Computed values

S on the Mo site at the (103)[010] symmetric tilt grain boundary in C11b MoSi$_2$, 0.99 nm² per solute atom; RPBE (remark: not checked against measurements); ΔE$_{seg}$ for the lowest-energy segregation site, bulk MoSi$_2$ substitutional reference (negative = attractive): -1.09 eV
S replacing Si at the coincidence heterointerface of the tetragonal polymorph of MoSi$_2$, (110) face, and the N-terminated (0001) face of WC-prototype TaN, one solute per 0.71 nm² of interface, lattice-matched at 4:9 surface cells with a 0.1° twist, mismatch strain of 2.8% and 2.5% taken up by TaN; DFT (PBEsol) (remark: not checked against measurements; an idealized interface, with no sites tried inside the TaN); ΔE$_{seg}$ for the lowest-energy segregation site, bulk MoSi$_2$ substitutional reference (negative = attractive): -1.36 eV